Simulation summary

- Sc$_{2}$TiRh$_{3}$ [P4/mmm]: HSE N(E) within ~0.2 eV of E$_{F}$ 0.551 states/eV per atom